Calculated properties

Compound; Symmetry; Functional; FM stabilisation energy with both spin configurations on a common structure [meV per magnetic atom]; Δ(E_AFM − E_FM) per +1% volumetric strain [meV per magnetic atom]; Ratio of local moment magnitudes in the ferromagnetic state to those in the antiferromagnetic state; Relative volume difference between parallel and antiparallel spin alignments (parallel minus antiparallel) [%]
orthorhombic Co2TaZrH6; Amm2, No. 38; r2SCAN meta-GGA; -27.4; -1.33; 0.94; -0.32